We ran optB86b-vdW on r²SCAN geometries on solute Ir atoms in CTa2 (space group P-3m1, #164) (Δμ_i ≤ 0 and vacancy E_f ≥ 0 as the only bounds on the rich limits, no limits from other compounds) (remark: the same calculation in r2SCAN missed its lab check; this route is in doubt) and found that its equilibrium E_a for Ta-vacancy-assisted diffusion from the ground-state site, Ta-rich is 7.42 eV and its activation energy for Ta-vacancy-mediated diffusion at equilibrium under C-rich conditions, referenced to the most stable site is 6.42 eV. We ran RPBE on r²SCAN geometries on solute Zn atoms in NTa (space group P-62m, #189) (Δμ_i ≤ 0 and vacancy E_f ≥ 0 as the only bounds on the rich limits, no limits from other compounds) (remark: the same calculation in r2SCAN missed its lab check; may not be converged with the cell's size; this route is in doubt) and found that its equilibrium E_a for Ta-vacancy-assisted diffusion from the ground-state site, Ta-rich is 5.98 eV and its activation energy for Ta-vacancy-mediated diffusion at equilibrium under N-rich conditions, referenced to the most stable site is 4.02 eV.